Ra₂LaOsO₆ (Fm3̄m) | r2SCAN (remark: not the ground state) | magnetic moment per atom 0.30 Bohr magnetons per atom
Cs2PuCl6 (P-3m1), +0.8% biaxial strain in the (11-20) plane | PBE0 | magnetic moment per atom 0.44 Bohr magnetons per atom
RuRh₄Co₅ (P4/mmm) | LDA (VWN) | magnetic moment per atom 1.26 Bohr magnetons per atom
Li₃TbBi₂ (P3̄m1) | HSE06 | magnetic moment per atom 1.00 Bohr magnetons per atom